First-principles data

1. tetragonal MgCo$_{4}$Sn$_{6}$ (space group I$\bar{4}$2m): PBEsol E$_{form}$ -0.20 eV/atom
2. monoclinic CuIn$_{2}$Sn$_{2}$ (space group C2/c): r²SCAN (remark: doubtful: it includes the strain energy of another functional's geometry) E$_{form}$ 0.04 eV/atom
3. hexagonal Ca$_{2}$RuGa$_{3}$ (space group P6$_{3}$/mmc): r²SCAN E$_{form}$ -0.52 eV/atom
4. monoclinic TiV$_{5}$Co$_{5}$Ir (space group Cm): PET-OMat-S (machine-learned potential) E$_{form}$ -0.19 eV/atom
5. monoclinic Mn$_{2}$Fe$_{3}$Pd (space group C2/m): PBEsol (remark: doubtful) E$_{form}$ 0.07 eV/atom
6. orthorhombic Sc$_{4}$TeSe (space group Cmcm): r²SCAN E$_{form}$ -0.96 eV/atom
7. cubic VRuCoGa (space group F$\bar{4}$3m): WC (remark: doubtful: it includes the strain energy of another functional's geometry) E$_{form}$ -0.32 eV/atom
8. hexagonal MgTi$_{4}$InN$_{2}$ (space group P$\bar{6}$m2): PBEsol E$_{form}$ -1.13 eV/atom